When ZrAl2PbO6 in P4/mmm, tetragonal is calculated with DFT-PBEsol, the calculated band gap is 1.85 eV.
We ran revPBE on a sheet of MoTiSe4 (on the lattice of HfTiSe4) and found that its calculated band gap is 0.00 eV.